Simulation summary

- Zr5FeSb3 (space group P6_3/mcm, #193), Bi replacing Sb, 1 in 12: HSE06 (remark: doubtful: the cell may not be fully relaxed) total spin moment m_s of the cell 6.71 Bohr magnetons, largest on-site spin moment 2.468 Bohr magnetons
- hcp Co (space group P63/mmc), Ga substituting for Co, 1 in 36: SOGGA (remark: doubtful) total spin moment m_s of the cell 55.12 Bohr magnetons
- NaScAs2O7 (space group C2, #5), neutral As vacancy, 33-atom cell: r2SCAN+D3(BJ) total spin moment m_s of the cell 1 Bohr magnetons, largest on-site spin moment 0.377 Bohr magnetons
- Ag2AlAsS4 (space group P1), Ge substituting for As, 1 in 4: DSH total spin moment m_s of the cell 1 Bohr magnetons, largest on-site spin moment 0.201 Bohr magnetons
- Zn2Mo3O8 (space group P6_3mc, #186), Mn replacing Zn (6-fold site), 1 in 4: PBEsol total spin moment m_s of the cell 4.994 Bohr magnetons, largest on-site spin moment 4.040 Bohr magnetons
- Sr2TiCrO6 (space group Fm-3m, #225), neutral Ti vacancy, 40-atom cell: HISS total spin moment m_s of the cell 4 Bohr magnetons, largest on-site spin moment 1.089 Bohr magnetons
- Hf3Zr3NbN8 (space group R-3m, #166), vanadium replacing Zr, 1 in 6: HSE06 total spin moment m_s of the cell 1.437 Bohr magnetons, largest on-site spin moment 1.986 Bohr magnetons
- K2Ag2ZrS4 (space group C2, #5), neutral Zr on the Ag site (site 1 of 2), 36-atom cell: r2SCAN total spin moment m_s of the cell 0.999 Bohr magnetons, largest on-site spin moment 0.230 Bohr magnetons
- MnPt7Ge2Bi2 (space group I4/mmm, #139), neutral N interstitial, 24-atom cell: HSE06 total spin moment m_s of the cell 8.644 Bohr magnetons, largest on-site spin moment 4.393 Bohr magnetons
- Mn2Cl2BrI (space group Cm, #8), neutral I vacancy, 24-atom cell: DD-RSH-CAM total spin moment m_s of the cell 1 Bohr magnetons, largest on-site spin moment 4.718 Bohr magnetons
- trirutile-type MgTa2O6, Ni replacing Mg, 1 in 4: r2SCAN total spin moment m_s of the cell 2 Bohr magnetons, largest on-site spin moment 1.690 Bohr magnetons
- γ-GaSe (space group R3m, #160), Ru replacing Se (site 2 of 2), 1 in 14: HSE06+SOC total spin moment m_s of the cell 1.987 Bohr magnetons, largest on-site spin moment 1.794 Bohr magnetons, largest single-atom μ_orb (magnitude) 0.265 Bohr magnetons